First-principles data

With r2SCAN+rVV10, we obtain for TaWSe2Te2 (P3m1) (ε_biax = +1% in the (0001) plane) a cell length a of 3.526 Å, a c of 13.56 Å, a calculated density of 8.842 g/cm³, a mean NN distance of 2.638 Å, a shortest bond length from Se to its first coordination sphere of 2.572 Å and a maximum first-shell bond length around selenium of 2.585 Å.

Calculations on ZrS2 (Cmc21) with r2SCAN+D3(BJ) yield a cell length a of 3.676 Å, a cell length b of 6.361 Å, a c of 11.81 Å, a calculated density of 3.736 g/cm³, a mean NN distance of 2.562 Å and an average nearest-neighbor distance around S (CN = 3) of 2.563 Å. In the lab, ZrS2 (C6 (CdI2 type), P-3m1) shows a density of 3.87 g/cm³ (298 K).

Calculations on BiAsSe3 (R3m) (at 3 GPa) with r2SCAN+D3(BJ) yield a cell length a of 3.899 Å, a c of 27.55 Å, a calculated density of 7.152 g/cm³, a mean NN distance of 2.734 Å, a shortest bond length from Se to its first coordination sphere of 2.629 Å and a maximum first-shell bond length around selenium of 3.006 Å.

With PBEsol, we obtain for Ba2Ga3Sn (Pmm2) a cell length a of 4.479 Å, a cell length b of 5.047 Å, a c of 7.766 Å, a calculated density of 5.700 g/cm³ and a mean NN distance of 2.872 Å.